Simulation summary

| compound | space group | case | method | remark | result |
|---|---|---|---|---|---|
| wurtzite GaN | - | Ca dopant on a Ga site next to an In dopant on a Ga site, charge +1, spin 1, about Cs symmetry, nucleus: In with 4 N at 2.08 to 2.12 Å, part of the defect, 4.83 Å from the atom with the most spin | r2SCAN on HSE06 geometries | the isotropic part lacks core polarization | isotropic ¹¹⁵In hyperfine coupling a -12.9 MHz; axial ¹¹⁵In hyperfine coupling b (A∥ = a + 2b) 0.72 MHz |
| clean GaSb(110) | - | reaction Si2H6(g) → SiH3* + SiH3* (dissociative adsorption; SiH3 goes to the Sb atom and SiH3 to the Ga atom) at two bonded surface atoms (bare Ga and bare Sb), 1.58 nm² cell | RPBE//r2SCAN+rVV10 | not checked against measurements | adsorption energy before reaction (negative if bound) 0.25 eV; reaction energy (from the separated reactants to the product) 0.00 eV |
| Au_5 on hydroxylated monoclinic HfO2(-111), terminal OH density 2.3 nm⁻², bridging OH density 2.3 nm⁻² | - | most stable configuration found, no reaction with the surface | DFT (PBEsol) | the same calculation in r2SCAN+rVV10 missed its lab check | binding energy per atom against isolated adatoms (positive if bound) 1.45 eV; energy to detach one atom as an isolated adatom 1.05 eV; energy per atom relative to the bulk metal 1.26 eV; binding energy per atom against free atoms (positive if bound) 2.48 eV; energy to split into adsorbed clusters of 3 and 2 atoms 1.02 eV |
| •C≡Si_3 centre near the polar-face 4H-SiC/SiO2 interface | - | 0.8 Å into the 4H-SiC from interface 2, the C face, (000-1), of 4H-SiC against SiO2, total charge 0, reaction: C• + NH3 → C-NH2 + H | HISS + transition-state theory with a kT/h prefactor | one path at one site in one model; not checked against measurements | log10 of the zero-point-corrected forward rate per second (at 125 °C) -10.3; log10 of the zero-point-corrected forward rate per second (at 400 °C) -0.6; log10 of the zero-point-corrected reverse rate per second (at 125 °C) -0.5; log10 of the zero-point-corrected reverse rate per second (at 400 °C) 5.2 |
| F at the asymmetric 61.9° grain boundary (1 -5 5)/(-7 -1 1) (Σ17) in fluorite CoSi2 | - | lowest arrangement found, 3.96 solute atoms per nm² | DFT (PBEsol) | not checked against measurements; the solute changed the boundary's structure; a lower structure may exist | segregation energy from its most stable site in bulk CoSi2 (negative if bound) (mean per solute atom) -1.79 eV |
| zircon-type HfSiO4 | - | La dopant on a Hf site next to a P dopant on a Si site, orthorhombic C_2v center, charge q = 0 | r2SCAN meta-GGA | - | mean distance from P to 4 O neighbours (for the defect's P) 1.533 Å; net spin moment 0 μB |
| GaSb (F-43m) with Tl replacing 3.12% of the Ga atoms (5.5×10²⁰ cm⁻³) | - | non-SOC calculation, ordered array of charge-neutral dopants, undoped r2SCAN+rVV10 cell parameters | TASK on r2SCAN geometries | not checked against measurements | dopant scattering potential for electrons (rms matrix element times cell volume, between states 0.89 Å⁻¹ apart and 0.14 eV from the band edge) 7 eV Å³ |
| reactant complex of the gas-phase protolysis Ru(Me-amd)2(CO)2 + (CH3)3CNH2 → Ru((CH3)3CNH)(Me-amd)(CO)2 + HMe-amd | - | singlet; HMe-amd: N,N'-dimethylacetamidine, Me-amd: N,N'-dimethylacetamidinate | ωB97X-D3(BJ) | - | entropy at 298 K and 1 bar relative to the separated reactants -212.3 J/(mol K); total Hirshfeld charge on the first reactant's atoms -0.14 e |
| InGaZnO4 quenched into the amorphous state at 3 K ps⁻¹ | - | O atom (of a hydroxyl; neighbours Ga at 1.89 Å (which has 4 O), Zn at 2.03 Å (4 O), Zn at 2.13 Å (5 O); H at 1.018 Å; 1.02 Å from the defect) at interstitial H (charge +1; as a hydroxyl; nearest metals Ga at 2.2 Å, Zn at 2.4 Å, Zn at 2.4 Å, Zn at 2.5 Å and In at 2.7 Å) | LAK on r2SCAN geometries | such values missed their lab check; a learned potential made the glass; the sign means little, as η is near 1 | quadrupole coupling C_Q of ¹⁷O -4.00 MHz; field-gradient asymmetry η 0.94 |
| amorphous oxide with a metal composition of In:Ga:Zn = 1:3:6 | - | Zn atom (bonded to 3 O; to 4 O without the defect; 2.08 Å from the defect) at an O vacancy (charge 0; the missing O was bonded to 1 Ga and 3 Zn; nearest metals Ga at 1.6 Å, Zn at 1.6 Å, Zn at 2.1 Å, Zn at 2.4 Å and Ga at 3.4 Å) | HSE06 on r2SCAN geometries | such values missed their lab check; a learned potential made the glass | quadrupole coupling C_Q of ⁶⁷Zn 37.9 MHz |
| reaction HfH(Cp)* → Hf(Cp)* + H* on Hf/N-terminated HfN(100) | - | - | optB88-vdW//rev-vdW-DF2 | the same calculation in rev-vdW-DF2 missed its lab check | activation barrier from the adsorbed reactant 1.20 eV |
| RuSi | Pm-3m | Zn migration by the vacancy mechanism, on Si's site, paired with a vacancy of Si | r2SCAN meta-GGA | - | Bader charge of Zn (in the lowest state) 0.50 e; magnetic moment of Zn (in the lowest state) 0 μB; relaxation volume (in the lowest state) -5.3 Å³; shortest Zn-Ru distance (in the lowest state) 2.57 Å; shortest Zn-Si distance (in the lowest state) 2.86 Å |
| ordered Mg0.125Zn0.875Se | F-43m, No. 216 | P interstitial defect, alloy with an ordered atomic arrangement | DD-RSH-CAM | the guest may have taken a host atom's site | distance from the P atom to its nearest neighbour, Se (charge +3) 2.26 Å |
| Cl-substituted α-Ga2O3 (R-3c, 1.04% Cl on the O site, 6.5×10²⁰ cm⁻³) | - | non-SOC calculation, ordered array of neutral impurities, host at its undoped r2SCAN lattice constants | LAK on r2SCAN geometries | not checked against measurements | number of free electrons per dopant 1 |
| transition state of the gas-phase ligand exchange Sc(acac)3 + BH3 → ScH(acac)2 + BH2OC(CH3)(CHC(CH3)(O)) | - | singlet path, step 2 of 2; acac: acetylacetonate | ωB97X-D3(BJ) | - | Sc-O distance (bond that the reaction breaks) 2.31 Å; Sc-O Mayer bond order (bond that the reaction breaks) 0.18; B-H distance (bond that the reaction breaks) 1.97 Å; B-H Mayer bond order (bond that the reaction breaks) 0.26; Sc-H distance (bond that the reaction forms) 1.87 Å; Sc-H Mayer bond order (bond that the reaction forms) 0.72 |
| the aqueous equilibrium [ZnI(H2O)5]⁺ + I⁻ ⇌ [ZnI2(H2O)2] + 3 H2O | - | - | r2SCAN-D4/SMD//B3LYP-D4 with 12 explicit outer waters | the same calculation in ωB97M-V/SMD missed its lab check; the method's mean absolute error on like measurements is 2.9 log units | log10 of the binding constant at 25 °C -0.1 |
| vacant Si site at the Pd-terminated (11-20) facet of Pd2Si (structure type Fe2P) | - | most stable termination, unreconstructed | RPBE | not checked against measurements; its lowest form is Pd vacancy plus Pd on Si's site; this ideal face wouldn't be stable in equilibrium; the crystal distorts easily, so it may depend on the cell | effective formation energy (against the bulk, stoichiometric crystal at 300 °C) 0.82 eV |
| reaction Mo(acac)3(g) + 3/4 (CH3)3CNH2(g) → Mo(s) + 3/4 CH3C(CH2)CH3(g) + 3/4 CH3CN(g) + 21/4 C2H4(g) + 3 CO2(g) | - | acac: acetylacetonate | optB88-vdW//rev-vdW-DF2 | this method missed its lab check, putting depositions too far uphill | electronic reaction energy 5.90 eV; reaction free energy with each gas at 1 bar (200 °C) -0.67 eV; reaction free energy with each gas at 1 bar (300 °C) -1.91 eV; reaction free energy with each gas at 1 bar (400 °C) -3.13 eV |
| the reaction IrCp(CO)2* → IrCp(CO)* + CO* on Ir(111) precovered with 5.6 CO per nm² | - | 1.61 nm² cell | harmonic transition-state theory on RPBE//rev-vdW-DF2 | may be too fast, as any rise to the separated fragments isn't counted | log10 of the reaction probability per collision from the gas (300 °C, if the layer doesn't block it) -14.2 |
| MgAl2O4 spinel | Fd-3m | Pd on Mg's site | r2SCAN with HSE06 band edges | less sure for a partly filled d or f shell; a charge may not be stable; an unsure finite-size correction; the carriers may be the host's own; the host's gap may be too narrow | transition level above valence band (+3/+2) 0.09 eV; transition level below conduction band (+3/+2) 7.09 eV |
| amorphous In-Zn oxide (In:Zn = 1:2) | - | O atom (bonded to 1 In and 2 Zn; 3.70 Å from the defect) at interstitial H (charge -1; as a hydroxyl; nearest metals Zn at 2.5 Å, Zn at 2.5 Å, In at 2.7 Å, In at 2.9 Å and Zn at 3.0 Å) | r2SCAN meta-GGA | not checked against measurements; a learned potential made the glass; it may ionize in a larger cell; metals trap two of the electrons, and in HSE06 such forms are almost never as stable as charge +1; includes a lasting rearrangement of the glass; without the cell's charged background, about 0.2 eV higher per unit of positive charge; with the core hole its sign may differ | initial-state O 1s binding-energy shift (relative to its element's mean in the defect-free film) -0.63 eV; initial-state O 1s binding-energy shift (relative to the same atom without the defect) -0.05 eV |
| amorphous oxide of In and Zn in the atomic ratio 1:1 | - | hydroxyl's O at an O vacancy holding two H (charge +2) | r2SCAN ΔSCF | a learned potential made the glass; some sites aren't minima in HSE06; some sites include a lasting rearrangement of the glass | scatter (1σ) of the core-level O 1s binding-energy shift (over 7 sites) 0.20 eV |
| α-cristobalite SiO2(101) with 4.9 single silanols per nm² | - | reaction O-SiHCl2* + H2O → O-SiCl2(OH)* + H2 (co-reactant's ligand exchange; following O-H* + SiHCl3 → O-SiHCl2* + HCl; the grafted Si is bonded to one O of the surface), 1.63 nm² cell | r2SCAN+rVV10 | - | highest occupied level of the slab (after the step, with any gaseous product gone, relative to vacuum) -8.17 eV; lowest unoccupied level of the slab (after the step, with any gaseous product gone, relative to vacuum) -1.73 eV; change in the cell's outward dipole (after the step, with any gaseous product gone, from the surface before the step) -0.24 e Å |
| GaAs | F-43m, No. 216 | P_Ga substitutional defect at a 90° Shockley partial with Ga core, Burgers vector 1/6⟨112⟩, line along ⟨110⟩, glide plane (111), core structure: glide set, with the double-period reconstruction, one defect per 16.0 Å of line | r2SCAN meta-GGA | not checked against measurements | transition level above the bulk valence band (+2/+1, in the bulk) 0.45 eV; transition level above the bulk valence band (+1/0, in the bulk) 0.73 eV |
| fluorinated rutile SnO2(110) surface with F coverage of 9.3 nm⁻² | - | reaction Sn(tfac)3* + F* → Sn vacancy + SnF(tfac)3(g) (tfac = trifluoroacetylacetonate) at a top Sn atom (originally bonded to 5 O and 1 F), cell area 1.29 nm² | r2SCAN+rVV10 | not checked against measurements; a state may be metastable; crowded by its periodic images; sensitive to the slab's thickness | desorption energy of the etch product 3.46 eV |
| a free-standing (101) film of 4 cation layers cut from polar orthorhombic (Pca21) Hf0.5Zr0.5O2 | - | polar axis c, Hf and Zr in alternate planes, with 3 H2O taken up on each face and 1 × (H⁺ taken off on the positive face and H⁺ added on the negative face) per 37 Å² cell | PBEsol on r2SCAN+rVV10 geometries | not checked against measurements; the bare film is only metastable | energy change from the bare film (per cell, taking up H2O, negative if favorable) -8.655 eV |
| anatase TiO2 with 1 Mg for Ti and 1 W for Ti in 16 formula units | - | lowest arrangement found, stress-free, space group Pmm2, the ideal anatase cell's axes a ≤ b, single domain at 0 K and fixed strain | r2SCAN+rVV10 with PBEsol's Born charges and ε∞ | this method missed its lab check | mean static permittivity 45.2; static permittivity along a 63.6; static permittivity along b 47.8; static permittivity along c 24.2 |
| gaseous Hf(OMe)4(OH2) | - | name: aquatetramethoxohafnium | G0W0@ωB97X-D3(BJ)//ωB97X-D3(BJ) | not checked against measurements | binding energy of occupied level 13 (counted from the highest, with levels of like energy grouped) 21.6 eV; binding energy of occupied level 14 (counted from the highest, with levels of like energy grouped) 29.7 eV; binding energy of occupied level 15 (counted from the highest, with levels of like energy grouped) 33.0 eV |
| pristine m-ZrO2(-111) | - | ordered monolayer of the thiol C6H5F9S (R-SH → RS* + H*, R = 1H,1H,2H,2H-perfluorohexyl, H* on a surface anion), 3.38 × 10¹⁴ molecules/cm², 3 per cell | r2SCAN+rVV10 on rev-vdW-DF2 geometries | not checked against measurements; protons moved, so the layer isn't quite the equation's product | reaction energy per molecule (from the uncoated surface and the gas, negative if favourable) -1.89 eV |
| the aqueous cleavage of the Si-Si bond of SiH(OSiH3)2-SiH3 (a cluster model of silicon's native oxide) by water (helped by H3PO4) | - | 3 further explicit waters, etchant at 1 mol/L, associative path | ωB97M-V/SMD//B3LYP-D4 | this method missed its lab check; the change with temperature is unreliable | Gibbs energy barrier at 80 °C (largest rise from the reactants or any minimum reached first) 118.4 kJ/mol; log10 of the Eyring rate per bond in s⁻¹ (80 °C, 1 mol/L of etchant) -4.6; Gibbs energy barrier at 160 °C (largest rise from the reactants or any minimum reached first) 135.2 kJ/mol; log10 of the Eyring rate per bond in s⁻¹ (160 °C, 1 mol/L of etchant) -3.4 |
| silicon nitride wet-etch step in which aqueous H3O⁺ breaks the Si-N bond of the model cluster Si(NH2)3-NH2 by acid hydrolysis | - | 1 additional explicit water molecule(s), etchant 1 mol/L, associative pathway | DLPNO-CCSD(T)/CBS//B3LYP-D4 plus ωB97M-V/SMD solvation | this method missed its lab check; with so few waters the barrier may be far off; ωB97M-V's Si-N barriers are far below those from measured etch rates | Gibbs energy barrier at 25 °C (largest rise from the reactants or any minimum reached first) 37.7 kJ/mol; log10 of the Eyring rate per bond in s⁻¹ (25 °C, 1 mol/L of etchant) 6.2 |
| gaseous BCl3(NH3) | - | name: amminetrichloroboron | G0W0@ωB97X-D3(BJ)//ωB97X-D3(BJ) | not checked against measurements | binding energy of occupied level 9 (counted from the highest, with levels of like energy grouped) 24.5 eV; binding energy of occupied level 10 (counted from the highest, with levels of like energy grouped) 25.7 eV; binding energy of occupied level 11 (counted from the highest, with levels of like energy grouped) 31.3 eV |